Simulation summary

Calculations on the band of the bend of OH bonded to two Zn (the lower in wavenumber of 2 such; one mode per cell) at the reacting site after the step O-H* + O-SiH2(NEt2)* → (O)2SiH2* + HNEt2 (earlier: SiH2(NEt2)2 binds at O-H and loses NEt2 as HNEt2) on amorphous InGaZnO4 with 6.9 OH/nm² (slab model with a cell area of 1.2 nm²) with GGA-PBEsol (remark: not checked against measurements; one small patch, and a learned potential made the glass; the product may have lower forms) yield an infrared intensity per cell for polarization perpendicular to the surface of 0.0 km/mol. Calculations on the aqueous cleavage of the Si-N bond of SiF3-NHSi(NH2)3 (a cluster model of silicon nitride) by water (3 further explicit waters, in pure water, associative path) with ωB97M-V/SMD//B3LYP-D4 (remark: this method missed its lab check) yield an electronic energy of the fourth transition state relative to the separated reactants (Si-N breaks and H transfer) of -49.3 kJ/mol and an electronic energy of the post-reactive complex measured from the reactants at infinite separation of -125.3 kJ/mol. Calculations on orthorhombic ReAl6 in Cmcm (Re-rich by 0.2 at.%) with RPBE + dilute-defect thermodynamics (remark: the same calculation in r2SCAN missed its lab check on diffusion in compounds) yield a sum of effective vacancy formation and migration energies for Al vacancy diffusion along b at 300 °C of 1.36 eV and a sum of effective formation and migration energies for Al interstitial diffusion along b at 300 °C of 2.17 eV. With PBEsol ΔSCF on HSE06 geometries, we obtain for an added N atom (bonded to 1 N at 1.25 Å and 2 Ga at 1.88 to 1.92 Å; 1.1 Å into the amorphous InGa3Zn2O8 from the interface) at an O vacancy with 2 N in place of 2 O beside it (charge +6; 0.5 Å into the amorphous InGa3Zn2O8 from the interface) in a stack of bilayer of a-HfO2 on top of a-InGa3Zn2O8 (remark: atoms' shifts narrowly missed their lab check; one small model of the interface; includes a wider rearrangement of the stack; an unsure alignment; atoms move off their sites; the defect has rebonded away from its first site; a final state kept from drawing electrons into an empty level) a N 1s peak position (binding energy, amorphous InGa3Zn2O8 VBM at zero, calibrated to one experimental peak) of 398.32 eV.